{"formula": "Co4IrNi3(11-20)", "sg": "P3m1, No. 156", "case": "slab thickness = 5.1 Å", "xc": "BLYP", "magnetic moment [μB per atom]": 1.12}
{"formula": "InPd2Sb", "sg": "P-6m2, No. 187", "case": "Sn at the In position, 1-in-8 replacement", "xc": "LDA", "density of states within about 0.4 eV of the Fermi level [states/eV per atom]": 0.490}
{"formula": "ClMoO5PRb(100)", "sg": "P4/nmm, No. 129", "case": "slab thickness = 12.9 Å", "xc": "LDA", "remark": "doubtful: it includes the strain energy of another functional's geometry", "surface energy [J/m²]": 0.60}
{"formula": "LuNbO8Si2", "sg": "I-4, No. 82", "case": "Al at the Si position (site 2 of 2), 1-in-8 replacement", "xc": "r2SCAN", "substitution energy [eV]": 2.07}
{"formula": "HfPt2S3Se3", "case": "two-dimensional (2D) nanosheet", "xc": "r2SCAN", "calculated widest gap near the Fermi level [eV]": 0.924, "calculated gap between filled and empty levels [eV]": 0.924}
{"formula": "Br4FeNa2", "sg": "Cmmm, No. 65", "case": "Cl at the Br position (5-fold site), Cl doping level: 25%", "xc": "r²SCAN+rVV10", "remark": "doubtful: the cells may be in different spin or electronic states, so their differences needn't come from the stated change", "calculated widest gap near the Fermi level [eV]": 1.101, "calculated gap between filled and empty levels [eV]": 0.790}
{"formula": "H2KN", "sg": "P21212, No. 18", "case": "neutral N interstitial, 32-atom host supercell, chemical potentials taken from the elemental phases", "xc": "r²SCAN+D4", "remark": "doubtful: it includes the strain energy of another functional's geometry", "formation energy [eV]": 1.40}
{"formula": "C49-Si2Ti", "case": "Mo at the Ti position, Mo doping level: 25%", "xc": "r2SCAN", "lattice constant a [Å]": 3.510, "lattice constant b [Å]": 13.49, "lattice constant c [Å]": 3.566, "mean distance from the doped site to its 10 nearest neighbours [Å]": 2.660, "change in volume per atom [%]": -0.678}
{"formula": "IrNb", "case": "(101) slab, approximately 9 Å thick, with V on the outermost Nb sites", "xc": "PBEsol", "calculated band gap [eV]": 0.00}
{"formula": "Mo2Ga2C", "sg": "P63/mmc", "case": "Re substituting for Mo, 1 in 16", "xc": "PBEsol", "density of states within about 0.4 eV of the Fermi level [states/eV per atom]": 0.396}
{"formula": "Ni2Rh7(10-10)", "sg": "P-31m, No. 162", "case": "slab thickness = 7.9 Å", "xc": "HSE06", "density of states within about 0.2 eV of the Fermi level [states/eV per atom]": 0.521, "spin polarisation near the Fermi level [%]": -47.47, "largest spin moment on one atom [μB]": 1.468}
{"formula": "Pd7W", "sg": "I4/mmm, No. 139", "case": "Au at the Pd position (next to 8 Pd and 4 W), 1-in-28 replacement", "xc": "PBEsol", "remark": "doubtful: it relaxed to a cell whose proportions differ from the given one's by over 8%", "substitution energy [eV]": 0.69}